First-principles data

Formula & System & Theory & Remark & Result \\
\hline
tetragonal (P42/nmc) ZrO2 with Er on 18.8% of the cation sites and compensating vacancies on 4.69% of the O sites & stress-free, one quasi-random Zr26Er6O61 cell & HSE06 hybrid DFT & not checked against measurements; the tetragonal cell is distorted, and is tetragonal only on average; nearer to cubic than to tetragonal; 4f levels left out & calculated VBM–CBM gap (counting any defect levels) 5.4 eV \\
non-crystalline Ta$_{2}$O$_{5}$ with 4.7 surface OH groups per square nanometer & bis(acetylacetonato)dioxomolybdenum adsorbed, 1.27 nm² cell & transition-state theory on r2SCAN+rVV10 & not checked against measurements; one patch of a glass that a learned potential made; the slab has a lower form & Arrhenius activation energy of molecular desorption at 250 °C 1.85 eV; log10 A (s⁻¹), molecular desorption, 250 °C 21.6; lg(k$_{des}$/s⁻¹), molecular desorption, T = 150 °C -0.4; lg(k$_{des}$/s⁻¹), molecular desorption, T = 250 °C 3.8; lg(k$_{des}$/s⁻¹), molecular desorption, T = 350 °C 6.7; lg(k$_{des}$/s⁻¹), molecular desorption, T = 450 °C 8.7 \\